Computed values

CuGeO3 (P2_1/c) by r2SCAN meta-GGA → ΔHf -1.32 eV/atom
AgCuAl2Te4 (I-42m), Sr-on-Ag substitution, in the growth that favours it most by r²SCAN+rVV10 with HSE06 band edges → formation energy in the +1 charge state with the Fermi level at the valence band maximum 1.56 eV, formation energy in the 0 charge state with the Fermi level at the valence band maximum 3.02 eV, formation energy in the -1 charge state with the Fermi level at the valence band maximum 4.72 eV
anhydrite (CaSO4), C-on-O substitution, site 8f at 0 0.2 0.58 by r²SCAN with HSE06 band edges → zero-phonon transition energy for electron capture by the q = +1 defect 5.09 eV, reorganisation energy λ for electron capture by a centre of charge +1 1.10 eV, ⟨ħω⟩ (e⁻ capture, initial q = +1) 102 meV, lower bound on the Huang–Rhys factor S for electron capture in charge state +1 10.8, classical NMP barrier (e⁻ capture, initial charge state +1) 3.61 eV, vertical emission energy for radiative electron capture by the +1 state 3.99 eV
AgIn2PSe2 (I-4m2), Cr-on-In substitution, in the growth that favours it most by r²SCAN+rVV10 with HSE06 band edges (remark: further charges may be stable) → formation energy in the 0 charge state with the Fermi level at the valence band maximum 1.63 eV, formation energy in the -1 charge state with the Fermi level at the valence band maximum 2.50 eV, formation energy in the -2 charge state with the Fermi level at the valence band maximum 4.22 eV